Calculated properties

## reaction Ru(acac)3(g) + 3/2 SiH(CH3)3(g) → Ru(s) + 3/2 SiH3OC(CH3)(CHC(CH3)(O))(g) + 21/4 C2H4(g) + 3/2 CO2(g), acac: acetylacetonate
RPBE//rev-vdW-DF2 results
remark: this method missed its lab check, putting depositions too far uphill
reaction energy without zero-point or thermal corrections: 3.63 eV
ΔG_rxn (200 °C, each gas at 1 bar): -1.10 eV
ΔG_rxn (300 °C, each gas at 1 bar): -1.98 eV
ΔG_rxn (400 °C, each gas at 1 bar): -2.84 eV

## reaction Rh(acac)3(g) + 3/2 H2(g) → Rh(s) + 3 CH3CCH(g) + 3 CH2CO(g) + 3 H2O(g), acac: acetylacetonate
rev-vdW-DF2 results
remark: this method missed its lab check, putting depositions too far uphill
reaction energy without zero-point or thermal corrections: 9.37 eV
ΔG_rxn (200 °C, each gas at 1 bar): 3.27 eV
ΔG_rxn (300 °C, each gas at 1 bar): 2.10 eV
ΔG_rxn (400 °C, each gas at 1 bar): 0.95 eV

## reaction Mo((CH3)3CN)2Cl2(g) + 2 Zn(C2H5)2(g) → Mo(s) + 2 Zn(C2H5)Cl(g) + 2 CH3C(CH2)CH3(g) + 2 C2H4(g) + 2 H2(g) + N2(g)
RPBE//rev-vdW-DF2 results
remark: this method missed its lab check, putting depositions too far uphill
reaction energy without zero-point or thermal corrections: 1.72 eV
ΔG_rxn (200 °C, each gas at 1 bar): -3.10 eV
ΔG_rxn (300 °C, each gas at 1 bar): -3.96 eV
ΔG_rxn (400 °C, each gas at 1 bar): -4.82 eV

## reaction Ir(C2H4)2(acac)(g) + 23/2 N2O(g) → Ir(s) + 2 C2H4(g) + 5 CO2(g) + 23/2 N2(g) + 7/2 H2O(g), acac: acetylacetonate
optB88-vdW//rev-vdW-DF2 results
remark: this method missed its lab check, putting depositions too far uphill
reaction energy without zero-point or thermal corrections: -27.85 eV
ΔG_rxn (200 °C, each gas at 1 bar): -35.32 eV
ΔG_rxn (300 °C, each gas at 1 bar): -36.74 eV
ΔG_rxn (400 °C, each gas at 1 bar): -38.17 eV

## the reaction 2 Ni(PF3)4(g) + SiHCl3(g) + H2(g) → Ni2Si(s) + 8 PF3(g) + 3 HCl(g)
rev-vdW-DF2 results
remark: this method missed its lab check, putting depositions too far uphill
reaction energy without zero-point or thermal corrections: 4.41 eV
ΔG_rxn (200 °C, each gas at 1 bar): -1.29 eV
ΔG_rxn (300 °C, each gas at 1 bar): -2.36 eV
ΔG_rxn (400 °C, each gas at 1 bar): -3.41 eV

## overall reaction NbI₅(g) + (13/2) Si₂H₆(g) = NbSi₂(s) + (5/4) SiI₄(g) + (39/4) SiH₄(g)
optB88-vdW//rev-vdW-DF2 results
remark: this method missed its lab check, putting depositions too far uphill
reaction energy without zero-point or thermal corrections: -2.27 eV
ΔG_rxn (200 °C, each gas at 1 bar): -3.83 eV
ΔG_rxn (300 °C, each gas at 1 bar): -4.12 eV
ΔG_rxn (400 °C, each gas at 1 bar): -4.38 eV

## the reaction Cu(dmap)2(g) + 4 [AlH(CH3)2]2(g) → CuAl2(s) + 2 Al(dmap)(CH3)2(g) + 4 Al(CH3)3(g) + 4 H2(g), dmap: 1-dimethylamino-2-propoxide
optB88-vdW//rev-vdW-DF2 results
remark: this method missed its lab check, putting depositions too far uphill
reaction energy without zero-point or thermal corrections: -2.30 eV
ΔG_rxn (200 °C, each gas at 1 bar): -5.72 eV
ΔG_rxn (300 °C, each gas at 1 bar): -6.37 eV
ΔG_rxn (400 °C, each gas at 1 bar): -7.04 eV

## reaction Co(acac)2(g) + 2 SiH4(g) → CoSi2(s) + CH3CHCHC(CH3)O(g) + CH3CCH(g) + HCHO(g) + CO(g) + 3 H2(g) + H2O(g), acac: acetylacetonate
rev-vdW-DF2 results
remark: this method missed its lab check, putting depositions too far uphill
reaction energy without zero-point or thermal corrections: 2.15 eV
ΔG_rxn (200 °C, each gas at 1 bar): -1.65 eV
ΔG_rxn (300 °C, each gas at 1 bar): -2.39 eV
ΔG_rxn (400 °C, each gas at 1 bar): -3.12 eV

## reaction MoO2Cl2(g) + 5/3 Si3H8(g) → MoSi2(s) + SiCl2(g) + 2 SiO(g) + 20/3 H2(g)
optB88-vdW//rev-vdW-DF2 results
remark: this method missed its lab check, putting depositions too far uphill
reaction energy without zero-point or thermal corrections: 1.34 eV
ΔG_rxn (200 °C, each gas at 1 bar): -2.74 eV
ΔG_rxn (300 °C, each gas at 1 bar): -3.51 eV
ΔG_rxn (400 °C, each gas at 1 bar): -4.28 eV

## reaction Ru(s) + RuO4(g) → 2 RuO2(s)
r²SCAN+rVV10//rev-vdW-DF2 results
remark: this method missed its lab check, putting depositions too far uphill
reaction energy without zero-point or thermal corrections: -4.71 eV
ΔG_rxn (200 °C, each gas at 1 bar): -3.58 eV
ΔG_rxn (300 °C, each gas at 1 bar): -3.36 eV
ΔG_rxn (400 °C, each gas at 1 bar): -3.14 eV

## reaction Ti(N(CH3)2)2Cl2(g) + 3 SiH2I2(g) → TiSi2(s) + 2 CH3NCH2(g) + SiCl2(g) + 4 H2(g) + 6 I(g)
rev-vdW-DF2 results
remark: this method missed its lab check, putting depositions too far uphill
reaction energy without zero-point or thermal corrections: 14.66 eV
ΔG_rxn (200 °C, each gas at 1 bar): 9.41 eV
ΔG_rxn (300 °C, each gas at 1 bar): 8.41 eV
ΔG_rxn (400 °C, each gas at 1 bar): 7.41 eV

## reaction 2 Ta(CH3O)5(g) + 11 [Al(CH3)2Cl]2(g) → Ta2Al(s) + 10 Al(CH3O)(CH3)2(g) + 11 Al(CH3)Cl2(g) + 13 CH3(g)
optB88-vdW//rev-vdW-DF2 results
remark: this method missed its lab check, putting depositions too far uphill
reaction energy without zero-point or thermal corrections: 38.25 eV
ΔG_rxn (200 °C, each gas at 1 bar): 19.69 eV
ΔG_rxn (300 °C, each gas at 1 bar): 16.25 eV
ΔG_rxn (400 °C, each gas at 1 bar): 12.84 eV